Computed values

DFT (r2SCAN) predicts that intermetallic AgCu4CoSn2 (R3m, #160) has a calculated band gap of 0.00 eV.